## Σ9 (221) symmetric tilt grain boundary about the [1-10] axis in CsCl-type RuAl with Cl in place of Ru, solute coverage 1.25 atoms/nm²
r²SCAN results
remark: not checked against measurements
E_seg at the most stable site vs. the same site type in bulk RuAl (negative if bound): -1.84 eV